DFT results

RhF3 (No. 227), neutral point defect Vac_Rh, simulation box of 32 atoms by DFT-LDA → net spin magnetic moment per cell 2.993 μ_B, highest spin moment of any atom 0.677 μ_B